First-principles data

At the PBEsol level, CdSn2Cl6 in #162 shows a formation energy per atom of -1.01 eV per atom.
According to rev-vdW-DF2, a 2D form of BiIn2SbTe6 in #8 (1 layer thick) (remark: doubtful: it includes the strain energy of another functional's geometry) has a formation energy per atom of -0.13 eV per atom.
At the LDA level, ordered Ta0.5Nb0.5P in #7 shows a formation energy per atom of -1.09 eV per atom.
At the PBEsol level, MnFe2Co in #99 shows a formation energy per atom of 0.03 eV per atom.
According to PBEsol, dolomite-type BaB2TiO6 (remark: doubtful: it includes the strain energy of another functional's geometry) has a formation energy per atom of -2.86 eV per atom.
According to PBE+D3, ordered ZnGa0.5In1.5O4 in #166 (remark: doubtful: it includes the strain energy of another functional's geometry) has a formation energy per atom of -1.64 eV per atom.
In experiments on In2O3 (R-3c), the formation enthalpy is -925.92 kJ/mol (α, 298 K). At the PW91 level, corundum-type indium oxide (remark: doubtful: it includes the strain energy of another functional's geometry) shows a formation energy per atom of -1.57 eV per atom.
At the PET-MAD-S 1.6 (machine-learned potential) level, Si2GeN4 in Imma shows a formation energy per atom of -0.74 eV per atom.
According to LDA, ordered Hg0.25Zn0.75S0.5Te0.5 in #8 (remark: doubtful: it includes the strain energy of another functional's geometry) has a formation energy per atom of -0.44 eV per atom.
According to PBEsol, MnCo6Pt in P4/mmm has a formation energy per atom of 0.05 eV per atom.
Experiment gives LaNi5 (P6/mmm) a formation enthalpy of -158.9 kJ/mol (298 K). According to optB86b-vdW, CaCu5-type lanthanum pentanickel has a formation energy per atom of -0.30 eV per atom.
According to PBEsol, Na10In2Se3S5 in P1 has a formation energy per atom of -1.00 eV per atom.
At the PBE level, ordered MnGa0.5Al0.5 in #47 shows a formation energy per atom of -0.21 eV per atom.
According to PBE+D3, BaAu2O4 in #88 has a formation energy per atom of -1.14 eV per atom.
According to PW91, CaAgCoAs2 in #119 (remark: not the ground state; doubtful: it includes the strain energy of another functional's geometry) has a formation energy per atom of -0.32 eV per atom.
According to WC, a sheet of HfZrSe4 in C2/m (1 layer) (remark: doubtful: it includes the strain energy of another functional's geometry) has a formation energy per atom of -1.33 eV per atom.
At the LAK level, a 2D form of ordered W0.5Mo0.5Te0.5S1.5 (remark: doubtful: it includes the strain energy of another functional's geometry) shows a formation energy per atom of -0.66 eV per atom.
At the PET-OMat-S (machine-learned potential) level, ordered Rb0.5K0.5Ba3 in #187 shows a formation energy per atom of 0.10 eV per atom.
Experimentally, MgSiO3 (R-3) has a formation enthalpy of -1490 kJ/mol (ilmenite, 298 K). According to PBE, ilmenite-type magnesium metasilicate has a formation energy per atom of -2.65 eV per atom.
At the PBEsol level, ordered Hf0.5Ti0.5Ge0.5Si0.5O4 in #6 shows a formation energy per atom of -2.71 eV per atom.
According to PBEsol, L11 NiCu has a formation energy per atom of 0.01 eV per atom.
According to PBEsol, A15 Mo3Pt in #223 has a formation energy per atom of -0.14 eV per atom.
At the SevenNet-0 (machine-learned potential) level, CoNi2Si6 in #71 shows a formation energy per atom of -0.42 eV per atom.
According to rev-vdW-DF2, CdNi2Br6 in #12 has a formation energy per atom of -0.75 eV per atom.
At the PET-OMat-S+D3(BJ) (machine-learned potential) level, 2H-WSSe in P63mc shows a formation energy per atom of -0.75 eV per atom.
According to optB88-vdW, ordered Ga0.8Al0.2Sb0.6As0.4 in #44 has a formation energy per atom of -0.25 eV per atom.
According to PBE, PdNi6AgIn4 in #25 has a formation energy per atom of -0.02 eV per atom.
At the RPBE level, Cd2SnO4 in Pbam (remark: doubtful: it includes the strain energy of another functional's geometry) shows a formation energy per atom of -1.15 eV per atom.
At the LDA level, ordered Ta1.5Nb0.5O5 in #8 shows a formation energy per atom of -3.27 eV per atom.
According to AM05, L12 PdPt3 (remark: doubtful: it includes the strain energy of another functional's geometry) has a formation energy per atom of 0.00 eV per atom.
At the PBEsol level, CdZrS3 in #167 shows a formation energy per atom of -1.06 eV per atom.
In experiments on WTe2 (Pmn21), the formation enthalpy is -38 kJ/mol (single crystal, 298.15 K, fluorine combustion calorimetry). At the MACE-MPA-0 (machine-learned potential) level, orthorhombic tungsten ditelluride (remark: doubtful: it includes the strain energy of another functional's geometry) shows a formation energy per atom of -0.12 eV per atom.